According to r²SCAN, LiCu3 (space group Pmm2) has an electron-phonon coupling constant λ of 0.238 and an electrons' mean free path at 300 K of 19.82 nm.

According to r²SCAN, Ag₂ZnPbS₂Te₂ (space group Fmm2, no. 42) has a formation energy of -0.29 eV/atom.

According to r²SCAN, ZrIn₂Al (space group I4̄m2, no. 119) has a lattice constant a of 4.167 Å, a lattice constant c of 9.579 Å, a density of 6.947 g/cm³ and a mean distance to the nearest neighbour of 2.946 Å.

At the r²SCAN+D3(BJ) level, arsenic triselenide (space group R3̄m, no. 166) (+2.4% biaxial strain in the (0001) plane) shows a calculated smallest direct gap of 0.358 eV. As measured, unstrained As2Se3 (phase not stated) has a smallest direct gap of 2.2 eV (single crystal, optical absorption and photoconduction).

According to SCAN+rVV10, YNiB₂ (space group Amm2, no. 38) (+1.5% uniaxial strain along [100]) has a density of states within about 0.2 eV of the Fermi level of 0.554 states/eV per atom, a mean Fermi velocity of 2.884 10⁵ m/s, an energy relative to the unstrained cell of 1.897 meV/atom and a uniaxial stress, positive in tension of 2.511 GPa.

At the AM05 level, Ta₂Nb₂CN (space group P3m1, no. 156) (+2% biaxial strain in the (11-20) plane, other dimensions held) shows a density of states within about 0.2 eV of the Fermi level of 0.389 states/eV per atom, an energy relative to the unstrained cell of 19.34 meV/atom and a mean in-plane stress, positive in tension of 11.22 GPa.

According to HSE, ScAu2Si2 (space group I4/mmm) has a volume of 17.5 Å³/atom.

According to r²SCAN, FrMnCl₃ (space group P6₃/mmc, no. 194) (remark: not the ground state) has a largest spin moment on one atom of 4.559 μB.

According to rVV10, Mo₂SSe₂Te (space group R3m, no. 160) (remark: without LO-TO splitting) has a highest zone-center phonon of 401 cm-1.

According to LDA, Ta4CuGa (space group I422) (remark: doubtful: it includes the strain energy of another functional's geometry) has a formation energy of -0.08 eV/atom.

At the GGA-PBEsol level, Li₂YLuSeS₃ (space group Pm, no. 6) shows a bulk modulus of 51 GPa.

According to GFN1-xTB (tight binding), SiSn (space group R3̄m, no. 166) (+1% uniaxial strain along [0001]) has a volume of 26.6 Å³/atom.

At the LDA level, ScIn₃O₆ (space group R3, no. 146) (remark: doubtful) shows a hole mass (harmonic mean over directions) of 1.900 m_e.

At the GGA-PBEsol level, HfW₂ZrSi₄ (space group Pm, no. 6) shows a density of states within about 0.2 eV of the Fermi level of 0.274 states/eV per atom, a shear modulus (Hill average) of 108.6 GPa, a Young's modulus (Hill average) of 273.7 GPa, a Poisson's ratio (Hill average) of 0.260, a longitudinal speed of sound in a polycrystal of 5.774 km/s and a transverse speed of sound in a polycrystal of 3.288 km/s.

According to r²SCAN, SnGe3C6 (space group I-4m2) has a density of 5.918 g/cm³, a mean distance to the nearest neighbour of 1.910 Å, a lattice constant a of 3.164 Å, a lattice constant c of 22.91 Å and a mean distance from the C site to its 4 nearest neighbours of 1.932 Å.

According to PET-OMat-S (machine-learned potential), HgZn3S2Te2 (space group R3m) has a bulk modulus of 46 GPa.

At the GGA-PBEsol level, YScCO (space group P6₃mc, no. 186) shows a bulk modulus of 142 GPa.

At the GGA-PBEsol level, Mg2Zn3S4Se (space group I-4m2) (remark: without LO-TO splitting) shows a highest zone-center phonon of 395 cm-1.

According to vdW-DF3-opt1, Zr₂Co₃Al (space group R3̄m, no. 166) has a volume of 14.0 Å³/atom.

According to GGA-PBEsol, lithium hexafluorobismuthate (space group P312, no. 149) has a lowest optical phonon at the zone centre (negative if imaginary) of 105.5 cm⁻¹.

According to PET-MAD-S 1.6 (machine-learned potential), Ta₃AlC₂ MAX phase (at 16 GPa) (remark: without LO-TO splitting) has a highest zone-center phonon of 713 cm-1.

At the LDA level, ClF (space group P21/c) (at 4.5 GPa) (remark: without LO-TO splitting) shows a highest zone-center phonon of 651 cm-1.

At the HSE level, Zr₂AuCu (space group P4/mmm, no. 123) shows a volume of 18.7 Å³/atom.

According to HSE, ZrIrCoAl (space group F4̄3m, no. 216) (+2.4% biaxial strain in the (001) plane) has a volume of 15.6 Å³/atom.